Calculated properties

rev-vdW-DF2//r²SCAN+rVV10 predicts that the etch step (*O)3Si(OH) + HF(g) + H2O(g) → (*O)3SiF + H2O(g) + H2O(g) (HF replacing OH, with H2O as the proton's relay) on amorphous SiO2 with 1.4 free OH per nm² (at the Si that starts bonded to O at 1.62, O at 1.63, O at 1.65 and O at 1.66 Å, whose 1.62 Å bond breaks, 1.45 nm² cell) (remark: r2SCAN+rVV10 missed its lab check on barriers; one patch of a glass that a learned potential made; one site of one small amorphous model; the surface is metastable, as it has a lower form) has an activation barrier (from the adsorbed state) of 0.66 eV, a transition-state energy (relative to the separated reactants) of -0.58 eV, a reverse barrier (from the adsorbed products) of 0.47 eV and an overall barrier (largest rise from any state to a later one, desorption included) of 0.87 eV. r²SCAN+rVV10 predicts that the reaction Ge-H* + Si2Cl6 → Ge-Si(SiCl3)Cl2* + HCl (ligand exchange on a hydrogen-ended surface; SiCl3 = trichlorosilyl) on germanium (100)-(2×1) surface, dimer dangling bonds each saturated by one H (1.28 nm² cell) (remark: not checked against measurements) has an activation barrier (from the adsorbed state) of 1.68 eV, a transition-state energy (relative to the separated reactants) of 1.18 eV, a reverse barrier (from the adsorbed products) of 1.08 eV and an overall barrier (largest rise from any state to a later one, desorption included) of 1.68 eV. rev-vdW-DF2//r²SCAN+rVV10 predicts that the reaction O-Zr(NMe2)3* + H2O → O-Zr(NMe2)2(OH)* + HNMe2 (co-reactant's ligand exchange; following O-H* + Zr(NMe2)4 → O-Zr(NMe2)3* + HNMe2; the grafted Zr is bonded to one O and two OH of the surface) on hydroxylated α-phase Al₂O₃(0001) at 15.3 bridging OH per nm² (1.37 nm² cell) (remark: r2SCAN+rVV10 missed its lab check on barriers; a lower path may exist) has an activation barrier (from an intermediate) of 0.50 eV, a transition-state energy (relative to the separated reactants) of -0.37 eV, a reverse barrier (from an intermediate) of 0.58 eV and an overall barrier (largest rise from any state to a later one, desorption included) of 0.50 eV. r²SCAN+rVV10 predicts that the etch step (*N)2(*NH)Si(OH) + H2O(g) + NH3(g) → (*N)(*NH)Si(OH)2 + *NH + NH3(g) (H2O breaking the Si-N back bond (to *N), with NH3 as the proton's relay) on (0001) surface of β-Si₃N₄ terminated by NH₂ (6.0 nm⁻²) and NH (6.0 nm⁻²) (1.50 nm² cell) (remark: this method missed its lab check on barriers) has an activation barrier (from the adsorbed state) of 2.28 eV, a transition-state energy (relative to the separated reactants) of 1.32 eV, a reverse barrier (from the adsorbed products) of 0.74 eV and an overall barrier (largest rise from any state to a later one, desorption included) of 2.28 eV. HSE06-D3(BJ)//r²SCAN+rVV10 with a ωB97M-V cluster correction gives the reaction O-H* + O-AlMe(OiPr)* → (O)2Al(OiPr)* + CH4 (later ligand exchange; following O-H* + AlMe2(OiPr) → O-AlMe(OiPr)* + CH4; the grafted Al is bonded to one O and one OH of the surface) on Si(100)-(2×1), with one OH and one H on each dimer, and every OH on the same side of the row (1.18 nm² cell) (remark: r2SCAN+rVV10 missed its lab check on barriers) an activation barrier of 0.98 eV and a reverse barrier (from an intermediate) of 1.44 eV. HSE06-D3(BJ)//r²SCAN+rVV10 predicts that the reaction B(C2H5)3(g) + H* → B(C2H5)2* + C2H6(g) (exchange with a surface group; the molecule's C atom bonds to the surface group's H atom, and the rest of the molecule stays on the surface) at a surface N adatom on InN(0001)-(2×2):H with N adatoms (1.30 nm² cell) (remark: not checked against measurements) has an activation barrier (from the adsorbed state) of 1.99 eV, a transition-state energy (relative to the separated reactants) of 0.28 eV and a reverse barrier (from the adsorbed products) of 2.22 eV. HSE06-D3(BJ)//r²SCAN+rVV10 gives the reaction WF6 → WF5* + F* (dissociative adsorption) on bare GaAs(110) (1.35 nm² cell) (remark: r2SCAN+rVV10 missed its lab check on barriers) an activation barrier (from the adsorbed state) of 0.52 eV, a transition-state energy (relative to the separated reactants) of -0.06 eV, a reverse barrier of 0.38 eV and an overall barrier (largest rise from any state to a later one) of 0.52 eV. r²SCAN+rVV10 gives the reaction NH3(g) + CH3* → NH2* + CH4(g) (exchange with a surface group; the molecule's H atom bonds to the surface group's C atom, and the rest of the molecule stays on the surface) at a surface Ga atom on otherwise H-capped GaN(0001) (in-plane strain ε = −3.0%) (H on three top atoms in four, a neighbouring Ga bears H, 0.99 nm² cell) (remark: not checked against measurements) an activation barrier (from the adsorbed state) of 1.51 eV, a transition-state energy (relative to the separated reactants) of -0.47 eV and a reverse barrier (from the adsorbed products) of 0.19 eV. RPBE//r²SCAN+rVV10 predicts that the reaction H2S → SH* + H* (dissociative adsorption) on bare monoclinic WO3(001) (1.08 nm² cell) (remark: r2SCAN+rVV10 missed its lab check on barriers) has an activation barrier (from the adsorbed state) of 1.09 eV, a transition-state energy (relative to the separated reactants) of 0.99 eV, a reverse barrier of -0.05 eV and an overall barrier (largest rise from any state to a later one) of 1.14 eV. HSE06-D3(BJ)//r²SCAN+rVV10 gives the etch step (*Ge)(*Si)Ge(OH)2 + H2O(g) + H2O(g) → (*Ge)Ge(OH)3 + *SiH + H2O(g) (H2O breaking the Ge-Si back bond, with a second H2O as the proton's relay; once the site has reacted with 1 H2O) on H/Si₀.₅Ge₀.₅(100)-(2×1) at a coverage of one H on each dimer atom (at the Ge that starts bonded to O at 1.79, O at 1.80, Si at 2.40 and Ge at 2.44 Å, whose 2.40 Å bond breaks, 1.22 nm² cell) (remark: r2SCAN+rVV10 missed its lab check on barriers; a lower path may exist; one random arrangement of the alloy) an activation barrier (from the adsorbed state) of 2.38 eV, a transition-state energy (relative to the separated reactants) of 1.37 eV and a reverse barrier (from the adsorbed products) of 1.46 eV. PBE0-D3(BJ) on r²SCAN+rVV10 geometries gives the reaction Sn-O + H2 → Sn-H + H-O of one molecule with one Sn-O bond in amorphous ZnSnO3 (at one 1.96 Å bond picked for a low transition state, with the attacked Sn bonded to 5 O, and the leaving O to 2 Zn and 1 Sn at angles of 104° and 124° to the bond) (remark: barely checked against measurements; a learned potential made the glass; probably about 0.2 eV too low, to judge by coupled cluster on molecules; the search is unsure in glasses with a metal; reducing the cations instead may be far more favourable; the attacked bond doesn't fully break; a higher saddle may lie on the way) an activation barrier (from the molecule's lowest state beside the bond) of 0.57 eV. r²SCAN+rVV10 predicts that the reaction N-AlMe2* + NH2 → N-AlMe(NH2)* + Me (ligand's substitution by a radical; following N-H* + AlMe3 → N-AlMe2* + CH4; the grafted Al is bonded to one N and one NH2 of the surface) on AlN (101̄0) surface, NH₂:Al = 1:1 and H:N = 1:1 in the top layer, NH₂ on Al and H on N (0.93 nm² cell) (remark: not checked against measurements) has an activation barrier (from the adsorbed state) of 0.94 eV, a transition-state energy (relative to the separated reactants) of 0.57 eV and a reverse barrier (from the adsorbed products) of 2.06 eV. r²SCAN+rVV10 predicts that the reaction Ti(NMe2)4 → Ti(NMe2)3* + NMe2* (dissociative adsorption) on pristine RuO₂(110) surface (1.18 nm² cell) (remark: this method missed its lab check on barriers; no saddle was found; r2SCAN+rVV10's magnetism here may be an artefact; the barrier from the intact adsorbed state is unknown) has an activation barrier (from the start of the path) of 0.00 eV. rev-vdW-DF2//r²SCAN+rVV10 gives the reaction H2O(g) → OH* + H* (dissociative adsorption; OH goes to the In atom and H to the Sb atom) at two bonded surface atoms (bare In and bare Sb) on clean (110) surface of InSb (1.80 nm² cell) (remark: r2SCAN+rVV10 missed its lab check on barriers) an activation barrier (from the adsorbed state) of 1.52 eV, a transition-state energy (relative to the separated reactants) of 0.90 eV and a reverse barrier of 0.46 eV.